First-principles data

monoclinic Mo4ZrHf3Si4 (Pm) | HSE06 (remark: doubtful: it includes the strain energy of another functional's geometry) | HfMoSi–ZrMoSi mixing energy (Pnma endmembers as reference): 0.095 meV atom⁻¹